Simulation summary

| formula | system | functional | remark | NQCC C_Q for Ga-71 [MHz] |
|---|---|---|---|---|
| In-Ga-Zn oxide (amorphous, 1:4:1 metal atomic ratio) | Ga atom (bonded to 4 O; 2.92 Å from the defect) at interstitial H (charge -1; as H on metal; nearest metals Ga at 1.5 Å, Zn at 1.7 Å, Ga at 2.9 Å, Ga at 3.3 Å and Ga at 3.4 Å) | HSE06 on r²SCAN geometries | such values missed their lab check; a learned potential made the glass; usually not the lowest form at this charge | -8.2 |